DFT results

Formula & Symmetry & Case & Theory & Remark & Result \\
\hline
the aqueous cleavage of the Si-N bond of Si(NH2)(OH)2-NHSiH3 (a cluster model of silicon nitride) by water & - & 3 further explicit waters, in pure water, associative path & ωB97M-V/C-PCM//B3LYP-D4 & this method missed its lab check; ωB97M-V's Si-N barriers are far below those from measured etch rates & Gibbs energy of activation at 25 °C taken as the largest increase from the reactants or any preceding minimum 60.8 kJ/mol; log10 of the pseudo-first-order Eyring rate constant per bond in s⁻¹ at 25 °C in pure water 2.1 \\
Ir & Fm$\bar{3}$m & bound vacancy–hydrogen pair, hydrogen with 3 Ir in its first coordination shell & r²SCAN & - & minimum H-Ir distance 1.84 Å; d(H–V_Ir) with the vacancy at the nearest ideal Ir site 1.27 Å \\
IrSi & Pnma & (111) surface, outer planes as cut: Ir/Ir/Si/Ir at depths of 0.0/0.2/1.1/1.3 Å, axes: 5.6 × 3.3 × 6.3 Å & optB88-vdW//rev-vdW-DF2 & not checked against measurements & γ$_{surf}$ (at mid-range chemical potentials) 2.22 J m-2 \\
bare Co(0001) slab & - & reaction SiMe2(NMe2)2 → SiMe2(NMe2)* + NMe2* (SiMe2(NMe2)2 = bis(dimethylamino)dimethylsilane), supercell area of 0.84 nm² & optB88-vdW//r2SCAN+rVV10 & r2SCAN+rVV10 missed its lab check on barriers; crowded by its periodic images & activation energy E$_a$ referenced to the adsorbed state 0.96 eV; TS energy relative to separated reactants -0.28 eV \\
t-phase ZrO$_2$ (P42/nmc) with 12.5% B (cation-site basis) and 3.12% compensating O vacancies (O-site basis) & - & zero stress, one Zr$_{28}$B$_4$O$_{62}$ special quasirandom structure (SQS) & r2SCAN+rVV10 & not checked against measurements; the tetragonal cell is distorted, and is tetragonal only on average & shortest pseudocubic lattice parameter 4.991 Å; intermediate pseudo-cubic cell parameter 5.057 Å; length of the longest pseudocubic cell edge 5.254 Å \\
OSG network (SiCOH) of composition Si$_{22}$C$_{22}$O$_{33}$H$_{66}$ with as many CH3 groups as silicon atoms & - & reaction Si-CH3 + HF → Si-F + CH4 of one molecule with one Si-CH3 bond, 1.86 Å bond selected for a low-energy activated complex, first shell of 2 O and 2 C for the attacked Si, 3 H and 1 Si for the leaving C, Si–C–neighbor angles 110°, 111°, 112° & rev-vdW-DF2 on r2SCAN+rVV10 geometries & the same calculation in r2SCAN+rVV10 missed its lab check on reaction energies; the glass is a bond-switching model & overall reaction energy from the separated molecule and glass to the reacted glass and gaseous by-product (negative if exothermic) -1.55 eV \\
second saddle point along the reaction coordinate for Ga–O cleavage by HF$_2$⁻ in water (Ga$_2$O$_3$ modeled as a Ga(OH)$_2$(H$_2$O)-OGa(OH)$_2$(H$_2$O) cluster) & - & 3 further explicit waters, etchant at 1 mol/L, a path on which the metal first binds the new group; at this point: Ga-F forms and H transfer & ωB97M-V/SMD//B3LYP-D4 & - & WBI(Ga–O_leaving) 0.49; IAO charge on the central Ga atom 1.39 e; partial charge on the leaving oxygen from intrinsic atomic orbital analysis -0.83 e; Wiberg bond index of the forming Ga–F bond 0.10 \\
tetragonal (P42/nmc) ZrO2 with Y on 12.5% of the cation sites, Si on 6.25% of the cation sites and compensating vacancies on 3.12% of the O sites & - & stress-free, one quasi-random Zr26Y4Si2O62 cell & HSE06 on r2SCAN+rVV10 geometries & the same calculation in r2SCAN+rVV10 missed its lab check & energy difference from the polar Pca2_1 phase, E − E(Pca2_1) -72.0 meV per formula unit \\
ZrHF⁺ → H⁺ + ZrF in the gas phase & - & - & ωB97M-V//ωB97X-D3(BJ) & not checked against measurements; a ground state's spin is unsure & dissociation energy D_0 9.46 eV \\
CH$_3$CHNCH$_3$* on Al-terminated θ-CuAl$_2$(001) & - & - & r2SCAN+rVV10//rev-vdW-DF2 & the same calculation in rev-vdW-DF2 missed its lab check & adsorption energy (negative values indicate binding) -2.42 eV; formation energy relative to CH$_4$(g), NH$_3$(g) and H$_2$(g) 1.49 eV \\
gaseous GeHFCl & - & name: chlorofluorogermyl radical & ωB97M-V//ωB97X-D3(BJ) & - & root-mean-square (RMS) radius of the orbital from which the electron is removed in vertical ionization 1.7 Å \\
Mo(110) (clean surface) & - & Cl atom (in ClSi; bonded to Si) of reacted SiCl4 (split into ClSi (on Mo) and 3 × Cl (on Mo)), surface concentration Γ = 0.89 nm⁻² & PBEsol ΔSCF on r2SCAN+rVV10 geometries & not checked against measurements; other products may be lower & Cl 2p3/2 XPS chemical shift referenced to Cl bonded to Si in the free SiCl$_4$ molecule after addition of the adsorbate-free surface's work function -3.07 eV \\